Formula & Symmetry & Case & Method & Remark & Result \\
\hline
AlH$_3$Cl* + TaCl$_4$* -> TaHCl$_4$* + AlH$_2$Cl* on Al-terminated Al$_3$Ta (110) & - & - & harmonic transition-state theory on RPBE//rev-vdW-DF2 & the program warned about an electronic state; a lower path, on which other bonds change too, may exist & log10 k$_{fwd}$ (s⁻¹ per site, unit coverages) at 200 °C 2.1; log10 k$_{fwd}$ (s⁻¹ per site, unit coverages) at 300 °C 4.0; log10 k$_{fwd}$ (s⁻¹ per site, unit coverages) at 400 °C 5.4 \\
rutile TiO2 with 1 Zr for Ti in 8 formula units & - & stress-free, space group C2/m, the ideal rutile cell's axes a ≤ b, single domain at 0 K and fixed strain & LDA & the same calculation in r2SCAN+rVV10 missed its lab check; undoped rutile TiO2 comes out much too soft & mean zero-frequency dielectric permittivity ε(0) 176; static relative permittivity along the a axis 154; static κ along the b axis 154; static k value in the c direction 220 \\
VP$_4$ & C2/c, monoclinic & - & r2SCAN+rVV10//rev-vdW-DF2 & not checked against measurements & heat of formation at 298 K from solid vanadium and black phosphorus, with harmonic phonons -0.435 eV atom⁻¹ \\
wurtzite GaN & P63mc & O on N's site next to interstitial F, charge 0, atom: Ga with 1 F at 1.89 Å and 3 N at 1.91 to 1.93 Å, 1.9 Å from the defect & HSE06 ΔSCF on r2SCAN geometries & such values missed their lab check, which had only other elements & change in gallium 2p binding energy from its perfect-crystal value 0.58 eV \\
anatase-phase TiO$_2$ in which 1 Be and 2 Ta replace Ti atoms in a cell of 16 formula units & - & relaxed to zero stress, lowest-energy configuration sampled, SG P1 & r2SCAN+rVV10 & not checked against measurements & shortest lattice parameter 3.797 Å; second-longest unit-cell edge 3.797 Å; lattice constant along the longest crystallographic axis 9.518 Å; unit-cell volume per formula unit (V/Z) 34.31 Å³; maximum atomic displacement from ideal positions 0.88 Å \\
Ge & - & point defect $\mathrm{V_{Ge}}$, N↑ − N↓ equivalent to 0 μB at q = 0 and 1 μB at q = -1 & DD-r2SCAN & the spin is unsure; depends on the cell's size; such values missed their lab check & Franck–Condon shift d$_{FC}$ in charge state 0, from the geometry of charge state -1 0.02 eV; electron–phonon coupling strength (Huang–Rhys factor) in charge state 0, from the geometry of charge state -1 5.2; effective phonon frequency ħΩ for charge state 0 in the 0/-1 configuration coordinate diagram 4 meV; Franck–Condon shift d$_{FC}$ in charge state -1, from the geometry of charge state 0 0.03 eV; electron–phonon coupling strength (Huang–Rhys factor) in charge state -1, from the geometry of charge state 0 3.4; effective phonon frequency ħΩ for charge state -1 in the 0/-1 configuration coordinate diagram 9 meV \\
dehydrated amorphous SiO$_2$ with strained, exposed Si sites and 1.4 free OH/nm² & - & surface Si atom (bonded to 4 O, and to O of the adsorbate; 1.5 Å below the adsorbate-free surface's top heavy atom) beside intact adsorbed iPrOH, adsorbed at a surface density of 0.69 × 10¹⁴ per cm² & PBEsol ΔSCF on r2SCAN+rVV10 geometries & its lab check passed, but had no case like this; one small patch, and a learned potential made the glass; the surface is metastable, as it has a lower form; at best metastable, as a reacted form is lower & binding energy E$_b$ of the silicon 2p3/2 level with respect to the vacuum level of the surface without adsorbates (calibrated to one measured line) 109.29 eV; Si 2p3/2 core-level shift with respect to the substrate line 0.72 eV \\
N_O defect in a-In-Ga-O (In/Ga = 1/2) & - & O site, d(O–Ga) = 1.93, 1.95, 1.97 Å and d(O–In) = 2.15 Å in the defect-free cell & HSE06 & a learned potential made the glass; not checked against measurements, and a related check on crystals missed; the RPA puts such levels lower in energy; one site in one model; may include the glass's own relaxation; includes a lasting rearrangement of the glass & charge-state transition level (1+/1-) under the CBM 0.75 eV \\
amorphous InGaZnO4 of low density (4.75 g/cm³) & - & O atom (bonded to 3 In; 2.87 Å from the defect) at interstitial H (charge -1; as a hydroxyl; nearest metals In at 2.5 Å, Zn at 2.5 Å, In at 2.8 Å, Ga at 2.9 Å and In at 3.0 Å) & LAK on r2SCAN geometries & such values missed their lab check; a learned potential made the glass; metals trap two of the electrons, and in HSE06 such forms are almost never as stable as charge +1 & ¹⁷O NMR quadrupolar coupling parameter C_Q 4.92 MHz \\
α-Al$_2$O$_3$(0001) (hydroxylated, bridging OH: 15.3 nm⁻²) & - & band of the Al-O stretch of OH bonded to two Al (the lower in wavenumber of 2 such; 2 modes per cell) at the reacting site after the step O-H* + MoOCl4 → O-MoOCl3* + HCl, 1.4 nm² surface cell & PBEsol & not checked against measurements; the product may have lower forms; less sure, as it couples to atoms that were held & IR intensity per cell with the field normal to the surface 3.7 km/mol \\
amorphous In-Ga-Zn oxide (In:Ga:Zn = 2:1:1) & - & O atom (neighbours Zn at 2.02 Å (which has 4 O), In at 2.08 Å (4 O), In at 2.11 Å (4 O), In at 2.25 Å (6 O); 2.39 Å from the defect) at an O vacancy (charge +1; the missing O was bonded to 3 In and 1 Zn; nearest metals In at 1.4 Å, In at 2.5 Å, In at 2.6 Å, Zn at 2.6 Å and Zn at 3.6 Å) & HSE06 on r2SCAN geometries & a learned potential made the glass; it may ionize in a larger cell; this form is never the stable one in HSE06 & s-orbital spin population in the atom's PAW sphere 0.012 electrons; on-site p spin magnetisation within the PAW radius 0.050 electrons \\
amorphous In-Ga-Zn-O (In:Ga:Zn = 1:1:4) & - & Zn atom (bonded to 4 O; to 3 O without the defect; 3.88 Å from the defect) at an O vacancy holding one H (charge +1; as H on metal; the missing O was bonded to 4 Zn; nearest metals Zn at 2.0 Å, Zn at 2.0 Å, Zn at 2.0 Å, Zn at 3.0 Å and Zn at 3.4 Å) & LAK on r2SCAN geometries & such values missed their lab check; a learned potential made the glass & QCC C_Q for Zn-67 34.5 MHz \\
gaseous Al(iBu)2⁻ & - & singlet, anion of: diisobutylaluminium & ωB97X-D3(BJ) & - & Hirshfeld charge of the aluminum atom -0.13 e; Hirshfeld charge on each isobutyl ligand -0.44 e \\
NH$_2$-covered Si-terminated (10$\bar{1}$1) surface of hexagonal MoSi$_2$ & - & supercell area of 1.07 nm² & RPBE//rev-vdW-DF2 & not checked against measurements; the surface itself rearranges; lies above a mixture of thinner and denser layers in rev-vdW-DF2 & integral formation energy per adsorbate at 5.6 nm⁻², NH$_3$(g)/H$_2$(g) references -0.35 eV \\
non-crystalline SiCN hydrogenated to 39 at.% H (cell formula Si$_{36}$N$_{22}$C$_{28}$H$_{54}$) & - & reaction Si-N + H2S → Si-SH + H-N of one molecule with one Si-N bond, for cleavage of one typical 1.81 Å bond between the Si under attack (bound to 1 H, 1 N, 2 C) and the departing N (bound to 3 Si, at 109° and 123° to that bond) & PBE0-D3(BJ) on r2SCAN+rVV10 geometries & the same calculation in r2SCAN+rVV10 missed its lab check on reaction energies; the glass is a bond-switching model; includes a lasting rearrangement of the glass & energy of reaction from the separated gas molecule and glass, negative when energetically favored 0.01 eV \\
β-Si$_3$N$_4$(10$\bar{1}$0) after N → 3 Cl substitution at 2.3 sites/nm² on the clean surface & - & reaction N(surface) + 3 HCl(g) → 3 Cl(surface) + NH3(g), 1.32 nm² supercell & (RPA+rSE)@PBEsol//r2SCAN+rVV10 & not checked against measurements; a rebuilt layer, which a real surface needn't reach & average reaction energy from zero to this coverage -4.69 eV \\
SnF$_4$(001) slab & - & reaction Sn(OCH3)* + 3 F* → Sn vacancy + SnF3(OCH3)(g) at a top Sn atom (originally bonded to 6 F), 1.65 nm² supercell & HSE06-D3(BJ)//r2SCAN+rVV10 & not checked against measurements & etch product desorption energy 4.21 eV \\
wz-Al$_{0.75}$Sc$_{0.25}$N with a cation-site Ga concentration of 16.7% & - & (0001) film, +2% biaxial strain, one Al$_{28}$Sc$_{12}$Ga$_8$N$_{48}$ SQS, single-domain & r²SCAN & not checked against measurements & C$_{11}$ 301 GPa; C$_{12}$ 125 GPa; C$_{13}$ 119 GPa; C$_{33}$ 217 GPa; C$_{44}$ 110 GPa \\
gaseous AsH2(CF3)⁺ & - & doublet, cation of: (trifluoromethyl)arsine & ωB97X-D3(BJ) & - & Hirshfeld charge of the arsenic atom 0.59 e; partial charge per H atom (Hirshfeld) 0.11 e; total Hirshfeld charge of the CF₃ fragment 0.20 e; As Hirshfeld spin population 0.81; Hirshfeld spin population ρ$_{spin}$ of each H 0.04; spin population on CF₃ (Hirshfeld) 0.11 \\
gaseous InCl2(OtBu) & - & - & PBE0-D3(BJ) & - & magnitude of the dipole moment 2.56 D; highest occupied molecular orbital eigenvalue, ε$_{HOMO}$ -8.17 eV; theoretical ΔE$_{HOMO}$-LUMO 5.79 eV; E$_{ZPVE}$ 334.6 kJ/mol; absolute entropy at 298 K (standard state) 451 J/(mol K); harmonic wavenumber of the strongest infrared band 1212 cm⁻¹ \\
a-SiC:H with 42 at.% H (modeled as Si$_{40}$C$_{44}$H$_{60}$) & - & reaction Si-H + NH3 → Si-NH2 + H2 of one molecule with one Si-H bond, one typical 1.49 Å Si–H bond, bonded neighbours: 2 H and 2 C for the target Si, 1 Si for the outgoing H & PBE0-D3(BJ) on r2SCAN+rVV10 geometries & not checked against measurements; the glass is a bond-switching model & pre-reactive complex energy relative to the separated reactants (free molecule and empty glass) -0.06 eV \\
unimolecular decomposition of TiCl$_3$I(g) to TiCl$_2$I(g) and Cl(g) & - & - & ωB97M-V//ωB97X-D3(BJ) & not checked against measurements; unsure, as CCSD(T) disagrees & bond dissociation energy at 0 K 3.61 eV \\
clean Cu(111) & - & (cyclopentadienyl)tris(dimethylamido)hafnium adsorbed on a full inhibitor layer of ethanethiol (bound by EtSH → C2H5S* + ½ H2; 6.1 per nm²), supercell area 1.48 nm², p$_{gas}$ = 10 Pa & transition-state theory on rev-vdW-DF2//r2SCAN+rVV10 & not checked against measurements; with estimated vibrations & log10 of the fractional coverage of physisorbed or chemisorbed intact molecules in equilibrium with the gas at 250 °C, not counting reactions -11.7 \\
monoclinic (P21/c) Hf0.5Zr0.5O2 with Sc on 12.5% of the cation sites and compensating vacancies on 3.12% of the O sites & - & clamped to the polar phase's (001) plane at -2% biaxial strain, in its own lowest orientation, one quasi-random Hf14Zr14Sc4O62 cell & PBEsol & not checked against measurements & min(a$_{pc}$, b$_{pc}$, c$_{pc}$) 4.937 Å; intermediate pseudocubic lattice constant 5.105 Å; max(a$_{pc}$, b$_{pc}$, c$_{pc}$) 5.365 Å \\
amorphous InZnO_x (In/Zn = 1/5) & - & O atom (bonded to 4 Zn; 3.93 Å from the defect) at interstitial H (charge +1; as a hydroxyl; nearest metals Zn at 2.5 Å, Zn at 2.5 Å, Zn at 2.6 Å, Zn at 2.7 Å and Zn at 2.8 Å) & LAK on r2SCAN geometries & such values missed their lab check; a learned potential made the glass; includes a lasting rearrangement of the glass & ¹⁷O NMR quadrupolar coupling parameter C_Q 2.36 MHz \\
Al-doped tetragonal (P42/nmc) ZrO$_2$ with Al on 6.25% of cation sites and compensating vacancies on 1.56% of O sites & - & film constrained in plane to the (001) net of the polar phase, biaxially strained by -1%, own lowest-energy orientation, alloy modeled by one Zr$_{30}$Al$_2$O$_{63}$ SQS & PBEsol & not checked against measurements & mean electronic dielectric constant 5.42 \\
bare TiN(100) & - & surface Ti atom (bonded to 5 N, and to Cl of the adsorbate; 0.1 Å below the adsorbate-free surface's top heavy atom; one of 2 alike) beside intact adsorbed SiH2Cl2, coverage 0.86 per nm² & RPBE ΔSCF on r2SCAN+rVV10 geometries & its lab check passed, but had no case like this; its calibration, in a metal, may not carry over; at best metastable, as a reacted form is lower & Ti 2p3/2 BE (vs. E$_F$, one-point calibration to experiment) 454.74 eV \\
yttrium- and scandium-doped Pca2_1 ZrO$_2$ with the two dopants on 6.25% and 6.25% of the cation sites respectively and 3.12% of the O sites vacant for charge compensation & - & zero pressure, single Zr$_{28}$Y$_2$Sc$_2$O$_{62}$ SQS realization, lowest switching path found with all atoms free to move independently, 32 f.u. & HSE06 on r2SCAN+rVV10 geometries & a more distorted form of the stress-free polar phase is lower & theoretical band-gap energy (at the transition state) 5.3 eV \\
gas-phase reaction HfF3Cl → HfF2Cl + F & - & - & r2SCAN-D4//PBE0-D3(BJ) & not checked against measurements & bond dissociation enthalpy at 298 K 661.8 kJ/mol \\
gas-phase negative ion formation via e⁻ + VOF$_3$ → VOF$_2$ + F⁻ & - & - & B2GP-PLYP-D3(BJ)//ωB97X-D3(BJ) & not checked against measurements & 0 K thermochemical limit for the reaction 1.89 eV \\
reactant-side complex (gas-phase oxidative addition, RhCl(PF3)2 + SiH2Cl2 → Rh(SiH2Cl)Cl2(PF3)2) & - & singlet & ωB97M-V//ωB97X-D3(BJ) & not checked against measurements & ΔH(298 K) relative to separated reactants -75.5 kJ/mol \\
gas-phase reaction BMe2(OMe) → BHMe2 + HCHO & - & - & ωB97M-V//PBE0-D3(BJ) & not checked against measurements & 298 K reaction enthalpy 231.8 kJ/mol; Gibbs free energy of reaction at 298 K and 1 bar 184 kJ/mol; Gibbs free energy of reaction at 500 K and 1 bar 151 kJ/mol; Gibbs free energy of reaction at 700 K and 1 bar 118 kJ/mol \\